Calculated properties

With PBEsol, we obtain for Cu5Al3 in P3m1 an average volume per atom of 13 Å³ per atom. Calculations on SnAl<sub>2</sub>BaO<sub>6</sub> in P4/mmm, tetragonal (at a pressure of 8 GPa) with PET-OMat-S (machine-learned potential) yield an average volume per atom of 11 Å³ per atom. Calculations on niobium phosphide (NbP) in Pnma, orthorhombic with PBEsol yield an average volume per atom of 15 Å³ per atom. Calculations on TiZrK<sub>2</sub>O<sub>6</sub> in Cm, monoclinic with HSE06 yield an average volume per atom of 13 Å³ per atom.